Within HSE06, cubic intermetallic Ba2HgSn in Fm-3m is found to have a calculated band gap of 0.22 eV.